Simulation summary

With the study of a defect (r2SCAN, against HSE06's band edges), we obtain for interstitial H in Cu4Al4TeS7 [Pm] an E_form (mid-gap Fermi level, growth conditions favoring the defect) of 1.12 eV.
With DFT-r2SCAN, we obtain for the (100) face of ZrTi₇N₈ (zirconium titanium nitride) [Fm-3m, #225] a r2SCAN-calculated adsorption energy E_ads for OH of -1.77 eV.
Calculations on a (120)-oriented Mg₂Cd₂TeS₃ surface [Pmn2₁, #31] with r2SCAN+rVV10 yield a surface energy γ of 0.51 J m⁻².
Calculations on In₈V₇O₂₈(PO₄) [Cmm2, #35] with r2SCANh yield a theoretical E_gap of 4.49 eV.
Calculations on the (331) surface of Ru8PdZn7Sb8 [Fm-3m] with r2SCAN+rVV10 yield a surface energy γ of 1.70 J m⁻².
Calculations on 1T-HfS2 [P-3m1] with an optimally tuned hybrid (PBE-based) yield a tuned SR EXX fraction of 27.7 % and a WF spread Ω for the orbital used to tune the hybrid of 2.36 Å².
Calculations on Ruddlesden–Popper Sr₄Ti₃O₁₀ with DFT-HSE06 yield an atomic volume of 12.5 Å³ per atom.
With DFT-r2SCAN, we obtain for KBa₄Sr₃Ir₄Ta₄O₂₄ [P-43m, #215] (remark: the magnetic order is undecided) a maximum local moment m_max of 0.11 Bohr magnetons, a volume magnetization μ0M of 0.02 T, an abs((N_↑ − N_↓)/(N_↑ + N_↓)) at EF of 53 % and an energy of the lowest non-ferromagnetic order relative to the ferromagnetic state of 2 meV per magnetic atom.
Calculations on KBa₅BiZn₃Ge₅O₂₁ [P2₁, #4] (element: O, face: (0 0 1)) with DFT-r2SCAN yield a surface oxygen vacancy formation energy of 1.84 eV.
With r2SCAN+rVV10, we obtain for Na₂ThN₂ (sodium thorium nitride) [P-3m1, #164] a net magnetization of 0.00 μB/atom.
Calculations on the Hf-Mn-Ga compound Hf₅MnGa₃ [P6₃/mcm, #193] with DFT-r2SCAN yield a shear modulus G of 69 GPa and a Young modulus of 176 GPa.
With r2SCAN+rVV10, we obtain for Si₂Te₂SeS [C2, #5] a mass density of 4.03 g/cm3, an energy relative to the most stable decomposition products of 49 meV per atom and an energy of cohesion of 3.71 eV/atom.